r2SCAN+rVV10 run on rhombohedral LaAlO3(01-12)/Bi2MoO6(100) finished: closest atomic contact across the interface = 1.92 Å
r2SCAN+rVV10 run on Au(100)/PbF4(001) finished: closest atomic contact across the interface = 2.30 Å, interfacial dipole shift = -3.17 eV
r2SCAN+rVV10 run on CaI2(0001)/SrBi2Ta2O9(100) finished: closest atomic contact across the interface = 2.34 Å, interfacial dipole shift = 0.134 eV
r2SCAN+rVV10 run on Pm-3m LaB6(111) on P-3m1 La2O3(0001), fit 2 finished: closest atomic contact across the interface = 1.55 Å, interfacial dipole shift = 0.962 eV
r2SCAN+rVV10 run on TiTe2(0001)/NaBiO3(0001) finished: closest atomic contact across the interface = 3.02 Å, interfacial dipole shift = 0.631 eV
r2SCAN+rVV10 run on HfTe3(10-1)/SrTa4O11(11-20) finished: closest atomic contact across the interface = 1.95 Å
r2SCAN+rVV10 run on Fm-3m Ca(100) on Fm-3m BaO(100) finished: closest atomic contact across the interface = 2.28 Å, interfacial dipole shift = 1.96 eV
r2SCAN+rVV10 run on P63/mmc Ti(0001) on Fm-3m K2O(111), fit 2 finished: closest atomic contact across the interface = 3.71 Å, interfacial dipole shift = 2.50 eV